Calculated properties

Task: estimate the DFT-r2SCAN result for CrNi9Al2 (P4/mmm).
Answer: Fermi-level DOS projected onto Cr 3d orbitals (per eV per Cr atom) 0.95, Fermi-level DOS projected onto Ni 3d orbitals (per eV per Ni atom) 0.81 and Fermi-level DOS projected onto Al 3p orbitals (per eV per Al atom) 0.099